Q: What does PET-MAD corrected by r2SCAN+rVV10, by classical dynamics give for monoclinic KCu<sub>3</sub>Te<sub>2</sub> in C2/m (element: Cu, temperature: 600, vacancies: 4)?
A: The log₁₀ D<sub>tr</sub> of Cu (or upper bound) at 600 K for a vacancy fraction of 4% on its sublattice (classical MD, DFT-corrected potential) is -6.69 cm²/s and the log₁₀ σ_Cu (ionic, 600 K, 4% of Cu sites vacant, MD with DFT-corrected potential, value or upper limit) is -1.64 S/cm.